We ran LDA on CdSn<sub>3</sub>S<sub>2</sub>Se<sub>2</sub> (R-3m, no. 166) (+1% isotropic strain within the (0001) plane) and found that its atomic volume is 23 Å^3/atom.

We ran PBE on Lu<sub>5</sub>Co<sub>4</sub>Ni<sub>15</sub>C<sub>6</sub> (P6/mmm, no. 191) and found that its atomic volume is 12 Å^3/atom.

When CdInAlO<sub>4</sub> (Imma, no. 74) (+2.4% isotropic strain within the (001) plane) is calculated with PBE, the electron effective mass is 0.20 m_e.

When Zr2N2O (I4/mmm) (at 3 GPa) is calculated with LDA, the atomic volume is 17 Å^3/atom.